Computed values

Task: estimate the r2SCAN+rVV10 result for a neutral vacant antimony site (VSb) in TbRhSb [Pnma] (Sb-rich).
Answer: defect formation energy 3.84 eV